Simulation summary

A neutral B$_\text{i}$ center in LaBN$_{2}$ in P-1 (24-atom supercell) was studied in DFT-PBEsol, where its max. displacement of host atoms equals 0.284 Å. Within DFT-PBE, a neutral N interstitial in Ge5SiN8 in I-4 (28-atom cell) is found to have a max. displacement of host atoms of 0.456 Å. Within DFT-PBEsol, a neutral W$_\text{i}$ center in orthorhombic tungsten hemicarbide (24-atom supercell) is found to have a max. displacement of host atoms of 0.757 Å. A neutral Li interstitial in NaLiTaNbO6 in R3 (40-atom cell) was studied in DFT-PBE, where its max. displacement of host atoms equals 0.439 Å. Within DFT-PBEsol, a neutral H$_\text{i}$ center in strontium copper sulfide SrCu$_{2}$S$_{2}$ in I4/mmm (45-atom supercell) is found to have a max. displacement of host atoms of 0.252 Å. A neutral Te$_\text{i}$ center in bismuth oxytelluride (Bi$_{2}$O$_{2}$Te) in I4/mmm (25-atom supercell) was studied in DFT-r2SCAN, where its max. displacement of host atoms equals 0.777 Å. Within DFT-r2SCAN, a neutral C$_\text{i}$ center in ScBC in P6$_{3}$/mmc (24-atom supercell) is found to have a max. displacement of host atoms of 0.681 Å. A neutral N interstitial in YScGaN3 in P3m1 (under -3% of biaxial strain in the (0001) plane, 24-atom cell) was studied in DFT-PBE, where its max. displacement of host atoms equals 0.595 Å. Within DFT-PBEsol, a neutral Sn interstitial in SnGe in F-43m (32-atom cell) is found to have a max. displacement of host atoms of 0.155 Å. Within DFT-PBEsol, a neutral H$_\text{i}$ center in rock-salt caesium chloride in Fm-3m (32-atom supercell) is found to have a max. displacement of host atoms of 0.033 Å. A neutral V$_\text{O}$ center (site 6 of 8) in hafnium zirconium titanium oxide HfZr$_{2}$TiO$_{8}$ in Pm (24-atom supercell) was studied in DFT-PBEsol, where its max. displacement of host atoms equals 0.122 Å. Within DFT-PBEsol, a neutral C interstitial in Co in Fm-3m (27-atom cell) is found to have a max. displacement of host atoms of 0.097 Å. Within DFT-PBE, a neutral Sn interstitial in Cs2SnI6 in Fm-3m (36-atom cell) is found to have a max. displacement of host atoms of 0.658 Å. A neutral Fe$_\text{Ni}$ center in Fe-Co-Ni compound Fe$_{3}$Co$_{2}$Ni in P4/mmm (24-atom supercell) was studied in DFT-PBEsol, where its max. displacement of host atoms equals 0.023 Å. Within DFT-PBE, a neutral Ir$_\text{i}$ center in hcp iridium in P6$_{3}$/mmc (36-atom supercell) is found to have a max. displacement of host atoms of 1.113 Å. Within DFT (LDA), a neutral Li$_\text{i}$ center in Zn$_{3}$CdSSe$_{3}$ in R3m (32-atom supercell) is found to have a max. displacement of host atoms of 0.198 Å. A neutral Se$_\text{i}$ center in In$_{4}$Se$_{3}$S in P3m1 (32-atom supercell) was studied in PBE+D3(BJ), where its max. displacement of host atoms equals 1.226 Å. Within DFT-PBEsol, a neutral O$_\text{i}$ center in indium aluminum nitride InAlN$_{2}$ in P3m1 (36-atom supercell) is found to have a max. displacement of host atoms of 0.668 Å. Within DFT-PBEsol, a neutral O$_\text{i}$ center in Al$_{3}$PAsSb in Cm (36-atom supercell) is found to have a max. displacement of host atoms of 0.439 Å. Within rVV10, a neutral V$_\text{S}$ center (site 2 of 2) in nickel hexathiohypodiphosphate (NiPS$_{3}$) in C2/m (30-atom supercell) is found to have a max. displacement of host atoms of 0.330 Å. A neutral N$_\text{i}$ center in tungsten mononitride (WN) in P6$_{3}$/mmc (32-atom supercell) was studied in DFT-PBEsol, where its max. displacement of host atoms equals 0.663 Å. A neutral H$_\text{i}$ center in indium gallium selenide InGaSe$_{2}$ in P-3m1 (32-atom supercell) was studied in r2SCAN+D3(BJ), where its max. displacement of host atoms equals 0.505 Å. Within DFT-r2SCAN, a neutral Se interstitial in Al2Se3 in R3 (30-atom cell) is found to have a max. displacement of host atoms of 1.742 Å. A neutral Sb interstitial in GeSb2Se4 in R-3m (28-atom cell) was studied in DFT-PBEsol, where its max. displacement of host atoms equals 0.985 Å. Within DFT-PBEsol, a neutral H interstitial in CaCoSi2O6 in C2/c (40-atom cell) is found to have a max. displacement of host atoms of 0.258 Å. A neutral Ag$_\text{i}$ center in sodium lithium silver chloride NaLiAg$_{2}$Cl$_{4}$ in Pmm2 (32-atom supercell) was studied in DFT-PBEsol, where its max. displacement of host atoms equals 1.056 Å. Within DFT-r2SCAN, a neutral Li$_\text{i}$ center in cotunnite-type strontium dihydride (24-atom supercell) is found to have a max. displacement of host atoms of 0.380 Å. Within DFT-PBE, a neutral Tl interstitial in rock-salt TlBr in Fm-3m (32-atom cell) is found to have a max. displacement of host atoms of 0.420 Å. Within PBE+D3(BJ), a neutral Zr$_\text{i}$ center in Zr$_{2}$S$_{3}$Se in P3m1 (24-atom supercell) is found to have a max. displacement of host atoms of 0.160 Å. A neutral Li$_\text{i}$ center in α-quartz silicon(IV) oxide in P3$_{1}$21 (27-atom supercell) was studied in DFT-PBE, where its max. displacement of host atoms equals 0.147 Å. Within PBE+D3(BJ), a neutral Se$_\text{i}$ center in SnHfS$_{3}$Se in P3m1 (24-atom supercell) is found to have a max. displacement of host atoms of 3.232 Å. A neutral C$_\text{i}$ center in niobium molybdenum nitride NbMoN$_{2}$ in P-6m2 (36-atom supercell) was studied in DFT-PBE, where its max. displacement of host atoms equals 0.630 Å.